Simulation summary

At the GFN1-xTB (tight binding) level, Al3InP3Sb in Pm shows a highest zone-centre vibration of the computed cell of 419.1 cm⁻¹.